At the LAK + Boltzmann transport with a constant mean free path level, Zr₂InN (P6₃/mmc) (after r2SCAN structural relaxation) (remark: the same calculation in r2SCAN missed its lab check) shows an ordinary R_H (B ∥ a, B → 0, 295 K) of -1.60 ×10⁻¹⁰ m³/C, a low-field ordinary Hall coefficient R_H at 295 K for B ∥ c of -4.17 ×10⁻¹⁰ m³/C and a directionally averaged low-field Hall coefficient R_0 at T = 295 K of -2.46 ×10⁻¹⁰ m³/C.
According to HSE06 + Boltzmann transport with a constant relaxation time, PtHg4 (Im-3m) (r2SCAN structure) (remark: the same calculation in r2SCAN missed its lab check on Hall coefficients for a constant mean free path) has a weak-field ordinary Hall coefficient at 295 K of 25.1 ×10⁻¹⁰ m³/C.
At the r²SCAN + Boltzmann transport with a constant relaxation time level, LaOs₂ (P6₃/mmc) (after r2SCAN structural relaxation) (remark: this method missed its lab check on Hall coefficients for a constant mean free path; a component's sign depends on the scattering that is assumed) shows an ordinary R_H (B ∥ a, B → 0, 295 K) of 0.834 ×10⁻¹⁰ m³/C, a low-field ordinary Hall coefficient R_H at 295 K for B ∥ c of -3.18 ×10⁻¹⁰ m³/C and a directionally averaged low-field Hall coefficient R_0 at T = 295 K of -0.505 ×10⁻¹⁰ m³/C.
According to r²SCAN+SOC + Boltzmann transport with a constant mean free path, skutterudite RhP₃ (after r2SCAN structural relaxation) (remark: the same calculation in r2SCAN missed its lab check; its Fermi surface is small, so slight doping could change this greatly; the mean Hall coefficient's sign depends on the scattering that is assumed) has a weak-field ordinary Hall coefficient at 295 K of -72.3 ×10⁻¹⁰ m³/C.